We ran r²SCAN on the (301) facet of calcium silicon nitride (CaSiN2) (space group I-42d) and found that its surface energy σ is 1.91 J m-2.
We ran r²SCAN on Ti2BN (space group Pmma) and found that its heat of formation is -1.43 eV per atom.
We ran r²SCAN on LiSr4BiTe3 (space group Pbcm) (gap: HSE06, wavelength: 589, thickness: 500) and found that its theoretical Kane energy parameter of the lowest vertical band-to-band transition is 0.00 eV.
We ran r²SCAN on Ac2Ti3O9 (space group I4/mcm) and found that its volume is 13.1 A^3/atom.
We ran r²SCAN+rVV10 on Cu6WSiSe8 (space group F-43m) and found that its volume is 20.9 A^3/atom.
When Hf4GaSn2N2 (space group P63/mmc) is calculated with r²SCAN, the magnetic moment is 0.00 μ_B/atom.
When CdPtO2(OH)2 (space group P21/c) is calculated with r²SCAN+rVV10, the mass density is 8.21 g/cm^3, the energy relative to competing phases is 2 meV atom⁻¹ and the cohesive energy of the solid is 3.95 eV per atom.
When the (01-15) facet of silver tantalate (AgTaO3) (space group R-3c) is calculated with r²SCAN+rVV10, the surface energy σ is 1.29 J m-2.
When PbO (space group Pbcm) is calculated with HSE06, the theoretical bandgap energy is 3.20 eV. When it is measured, the band gap is 2.8 eV (massicot).
We ran r²SCAN on Co3Ir (space group P2/c) and found that its volume is 11.8 A^3/atom.
We ran r²SCAN on CoRh3 (space group P63/mmc) and found that its mass density is 11.54 g/cm^3, its energy relative to competing phases is 17 meV atom⁻¹, its cohesive energy of the solid is 5.24 eV per atom and its Fermi-level density of states is 0.78 per eV per atom.
When Co10Ag14Ge3 (space group P-3) is calculated with a learned potential, on a structure that the potential relaxed and DFT didn't, the mean atomic volume of the structure optimised with a machine-learned potential and not with DFT is 14.49 A^3/atom, the energy of formation ΔEf from a machine-learned interatomic potential at the geometry optimized with that potential rather than DFT is 0.075 eV per atom and the ML-potential decomposition energy (negative if stable, structure relaxed by the potential and not by DFT) is 134 meV atom⁻¹.
When the (211) facet of Na3AlO2(O2) (space group Imma) is calculated with r²SCAN (remark: perhaps lowered by a distortion), the surface energy σ is 0.41 J m-2.
We ran r²SCAN+U on Va_{O}^0 in trilithium vanadate (Li3VO4) (space group I-42m) and found that its change in total supercell magnetisation on introducing a vacancy is 0.00 Bohr magnetons.
When Be2W3P4N12 (space group Cmcm) is calculated with HSE06, the theoretical bandgap energy is 3.18 eV.
We ran r²SCAN+rVV10 on the (130) surface of K2PdTe2 (space group Immm) and found that its surface energy σ is 0.44 J m-2.
When a (110)-oriented Rb2Ag2TeS surface (space group Pmma) (atoms: as cut) is calculated with HSE06, as a correction to r²SCAN+rVV10, the IP_HSE06 is 4.18 eV and the HSE06 electron affinity is 2.52 eV.
When V2Mo2O11 (space group P-1) is calculated with HSE06, the theoretical bandgap energy is 2.36 eV.
We ran r²SCAN on a (111)-oriented LiPtAl2 surface (space group Fm-3m) and found that its surface energy σ is 1.27 J m-2.
We ran r²SCAN on Hf2N2Po (space group I4/mmm) and found that its mass density is 11.10 g/cm^3, its cohesive energy of the solid is 6.34 eV per atom and its Fermi-level density of states is 0.17 per eV per atom.
We ran r²SCAN on Ba8Bi4ScGa3O24 (space group I4/mmm) and found that its shear modulus is 85 GPa and its Young's modulus of elasticity is 212 GPa.
We ran r²SCAN on dizirconium silicide (Zr2Si) (space group I4/mcm) and found that its magnetic moment is 0.00 μ_B/atom.
When interstitial He in delta-Ni2Al3 (space group P-3m1) is calculated with r²SCAN (remark: in a cell of 15 atoms), the binding energy for single-He insertion is -1.69 eV and the change in cell volume induced by one extra helium atom is 3.6 Å3.
We ran r²SCAN+rVV10 on K6Bi2O (space group R-3) and found that its magnetic moment is 0.00 μ_B/atom.
We ran r²SCAN on Mo5SiAs2 (space group I4/mcm) and found that its magnetic moment is 0.00 μ_B/atom.
When In_{Ge} in germanium monoarsenide (GeAs) (space group C2/m) is calculated with the study of a defect (r²SCAN+rVV10, against HSE06's band edges), the defect formation enthalpy at mid-gap EF under the growth conditions most favourable to the defect is 0.44 eV.
We ran the study of adsorption in the RPA (on RPBE's orbitals and r²SCAN+rVV10's structures) on a (100)-oriented Cu3TiTe4 surface (space group P-43m) (sites: 2) and found that its adsorption energy of CO in the random phase approximation is -0.94 eV.
We ran r²SCAN on KCa3Ni3Ru6P9 (space group Fmmm) and found that its heat of formation is -0.88 eV per atom.
We ran r²SCAN on barium disilicate (BaSi2O5) (space group Cmce) and found that its heat of formation is -3.02 eV per atom. In experiments on BaSi2O5 (Pnma), the formation enthalpy is -2553.1 kJ/mol (298 K).
We ran HSE06 on AgCuMgSiTe4 (space group I-4) and found that its theoretical bandgap energy is 1.51 eV.
We ran HSE06 on Au3Ta7O19 (space group P63/m) and found that its volume is 12.1 A^3/atom.
We ran r²SCAN on the (100) surface of MgB4 (space group Pnma) (remark: on (100), nearest to B and Mg) and found that its energy of dissociatively adsorbed CH4 with adjacent fragments, using the r²SCAN functional is 1.33 eV.